At the optB88-vdW level, BGO (bismuth germanate) (remark: doubtful: it includes the strain energy of another functional's geometry) shows a formation energy of -1.67 eV/atom.